DFT results

When MoO(H2O)(NH) adsorbed on Mo/N-terminated β-Mo2N(001) is calculated with rev-vdW-DF2, the shortest bond from adsorbate Mo to surface Mo is 2.65 Å, the shortest bond from adsorbate N to surface Mo is 2.06 Å, the shortest bond from adsorbate O to surface Mo is 2.00 Å, the Mo-N bond length within the adsorbate is 1.91 Å, the N-H bond length within the adsorbate is 1.02 Å and the longest Mo-O bond length within the adsorbate is 2.29 Å.
When the initial uptake of bis(acetylacetonato)dicarbonylruthenium with no inhibitor on native molybdenum oxide, modeled as amorphous MoO3 with 4.1 OH groups per nm², compared with amorphous SiO2 with 4.1 OH groups per nm² (precursor pressure of 10 Pa) is calculated with transition-state theory on r2SCAN+rVV10 (no better than guessing on published processes) (remark: this method missed its lab check on sticking probabilities; first steps on ideal surfaces, not a film's selectivity; one patch of a glass that a learned potential made; the limits are for a further step that takes 1 s or no time; the slab has a lower form; this approach missed its lab check on selectivity; uptake on SiO2 is rough; uptake on oxidised Mo is rough), the lower limit of log10 of the uptake rate on oxidised Mo over that on SiO2 (150 °C) is 1.8 and the upper limit of log10 of the uptake rate on oxidised Mo over that on SiO2 (150 °C) is 6.9.
When the SiH2* → SiH* + H* step on the Si-terminated RhSi(011) slab (MnP prototype, axes b < a < c) is calculated with RPBE//rev-vdW-DF2 (remark: the saddle has no imaginary mode on a rigid slab), the activation barrier from the adsorbed reactant is 0.36 eV.
We ran transition-state theory on HSE06-D3(BJ)//r2SCAN+rVV10 on the reaction Ru(PhEt)(Et-chd·H)* + H2 → RuH(PhEt)(Et-chd·H)* + H* (with that H on an atom that held the fragment) on amorphous TiO2 with 4.1 OH per nm², carrying the product of O-H* + Ru(PhEt)(Et-chd) → O-Ru(PhEt)(Et-chd·H)* (1.46 nm² cell, gas at 10 Pa) (remark: not checked against measurements; a by-product's leaving isn't counted; a lower path may exist; a product has no bond to the surface, and might desorb; one patch of a glass that a learned potential made; other bonds change too; the precursor's own reaction is doubtful; the product can fall back, so it assumes a further step that takes 1 s; with estimated vibrations) and found that its log10 of the net rate per site in s⁻¹, ignoring competing reactions (150 °C) is -9.2, its log10 of the net rate per site in s⁻¹, ignoring competing reactions (250 °C) is -7.5, its log10 of the net rate per site in s⁻¹, ignoring competing reactions (350 °C) is -7.9 and its log10 of the net rate per site in s⁻¹, ignoring competing reactions (450 °C) is -8.2.
We ran B3LYP-D4/C-PCM on the aqueous cleavage of the Si-O bond of Si(OH)-O at a corner of the cage Si4O6, whose other corners bear H (a cluster model of SiO2) by F⁻ (associative pathway, 3 additional explicit waters, etchant concentration 1 mol/L) (remark: this method missed its lab check) and found that its Gibbs energy rise at 25 °C (between the two points that set ωB97M-V's barrier) is 31.6 kJ/mol.
We ran binary-encounter-Bethe (BEB) theory on Hartree-Fock orbitals with an ωB97M-V threshold on gaseous InH(NH3) (name: amminehydridoindium) (remark: not checked against measurements) and found that its total electron-impact ionization cross section at 50 eV is 8.29 Å², its total electron-impact ionization cross section at 70 eV is 8.46 Å², its total electron-impact ionization cross section at 100 eV is 8.06 Å², its total electron-impact ionization cross section at 200 eV is 6.39 Å², its total electron-impact ionization cross section at 500 eV is 3.84 Å² and its total electron-impact ionization cross section at 1000 eV is 2.37 Å².
We ran LDA on r2SCAN+rVV10 geometries on the (Mg_Ti–V_O) defect associate at the 180° domain wall lying in the (100) plane of tetragonal PbTiO3 (epitaxially strained to SrTiO3 along a and b, q = 0, defect sites (0.5, 0.5, 0.5) and (0.5, 0.5, 0) in the nonpolar reference cell, 1 complex per 65 Å² of DW, DW constrained to migrate as a flat plane) (remark: not checked against measurements; the defect partly reverses its neighbours; may not be converged with the cell's length) and found that its barrier for the wall to step through the defect (easier direction) is 0.213 eV, its barrier for the wall to step through the defect (harder direction) is 0.223 eV, its highest overall climb for the wall to pass the defect (easier direction) is 0.483 eV and its highest overall climb for the wall to pass the defect (harder direction) is 0.674 eV.
We ran LAK on r2SCAN geometries on a Ga atom (bonded to 4 O; 2.99 Å from the defect) at interstitial H (charge -1; as H on metal; nearest metals Ga at 1.6 Å, Zn at 1.8 Å, Ga at 3.0 Å, Zn at 3.2 Å and Ga at 3.3 Å) in low-density amorphous InGaZnO4 (5.24 g/cm³) (remark: such values missed their lab check; a learned potential made the glass; usually not the lowest form at this charge) and found that its quadrupole coupling C_Q of ⁷¹Ga is 19.3 MHz.
We ran scalar-relativistic ωB97M-V on the isolated neutral K–Xe diatomic system (lowest electronic state found, relative to the separated-atom limit) (remark: not checked against measurements) and found that its interaction energy (0.25 Å apart) is 10514.5 eV, its interaction energy (0.3 Å apart) is 6870.8 eV, its interaction energy (0.35 Å apart) is 4638.5 eV, its interaction energy (0.4 Å apart) is 3265.6 eV, its interaction energy (0.45 Å apart) is 2384.2 eV and its interaction energy (0.5 Å apart) is 1791.8 eV.
When a Hf atom (in a molecule with no bond to the surface; bonded to 12 C) of intact adsorbed HfCp2Me2 on amorphous SiO2 bearing 4.1 OH groups per square nanometer (adsorbed at an areal density of 0.69/nm²) is calculated with HSE06 ΔSCF on r2SCAN+rVV10 geometries (remark: its lab check passed, but had no case like this; one small patch, and a learned potential made the glass; the surface is metastable, as it has a lower form; its calibration, in a metal, may not carry over; less sure for a transition metal in a compound), the core-level Hf 4f7/2 binding energy (from the vacuum level of the adsorbate-free surface, calibrated to one measured line) is 20.60 eV.
We ran DFT (r2SCAN) on the Ta(i) defect in sapphire (Al2O3) (remark: the spin is unsure; a lower state may be missing; the guest may have taken a host atom's site) and found that its unpaired electrons (charge +5) is 0.0, its unpaired electrons (charge +4) is 1 and its local moment on the Ta atom (charge +4, in its PAW sphere) is 0.74 μB.
We ran rev-vdW-DF2 on the band of the skeletal bend at CH bonded to two C (mixed with the skeletal bend at CH bonded to two C and Cu; skeletal bend at C bonded to two C and N; the highest in wavenumber of 5 such; one mode per cell) at the reacting site after the step aniline → NHPh* + H* (aniline dissociates at a bond to H) on bare Cu(111) (0.9 nm² cell) (remark: such values missed their lab check in r2SCAN+rVV10; the product may have lower forms) and found that its harmonic wavenumber is 981 cm-1.
When the gas-phase reaction Zr(NiPr2)(OMe)3 → ZrH(OMe)3 + iPrN=CMe2 is calculated with transition-state theory on CCSD(T)//PBE0-D3(BJ) (remark: not checked against measurements; the saddle lies below the separated products), the log10 of the high-pressure rate constant in s⁻¹ (200 °C) is -5.5, the log10 of the high-pressure rate constant in s⁻¹ (300 °C) is -2.3 and the log10 of the high-pressure rate constant in s⁻¹ (400 °C) is -0.1.
We ran harmonic transition-state theory on rev-vdW-DF2 on Cl transfer from Al(Me-amd)Cl* to the Al/Co-terminated CoAl(110) surface to give Al(Me-amd)* and Cl* (Me-amd: N,N'-dimethylacetamidinate) (remark: this method missed its lab check on barriers) and found that its log10 of the forward rate constant in s⁻¹ (200 °C) is 11.2, its log10 of the forward rate constant in s⁻¹ (300 °C) is 11.5, its log10 of the forward rate constant in s⁻¹ (400 °C) is 11.7 and its log10 of the backward rate constant in s⁻¹ (300 °C, per site at unit coverages) is 10.1.
When rutile TiO2 with 2 Ti replaced by Ge in a supercell of 8 formula units (single SQS, zero stress, space group P1, ideal rutile axes with a ≤ b) is calculated with DFT (PBEsol) (remark: not checked against measurements; functionals disagree on whether it's polar; undoped rutile TiO2 comes out much too soft; includes local shifts around the defects), the mean polar displacement of Ti along a is 0.004 Å, the mean polar displacement of Ti along b is 0.016 Å and the mean polar displacement of Ti along c is 0.001 Å.
When the Σ25 (430)[001] symmetric tilt grain boundary in rock-salt MgO is calculated with hybrid DFT (HSE06) (remark: not checked against measurements; may depend on the cell's size), the grain boundary energy is 1.515 J/m².